DFT results

| Crystal | Symmetry | Case | Functional | Result |
|---|---|---|---|---|
| YSc3Al3N7 | R3m, no. 160 | - | PET-OMAD-S (machine-learned potential) | cell volume per atom 10.3 Å³/atom |
| Sc2ZrAs2Se2 | Pmmm, no. 47 | biaxial ε_∥ = +1.5%, (010) plane | PBEsol | DOS near E_F (about ±0.2 eV) 0.414 states/eV per atom; total energy per atom referenced to zero strain 6.722 meV/atom; half-trace of the in-plane stress tensor (compression negative) 3.230 GPa |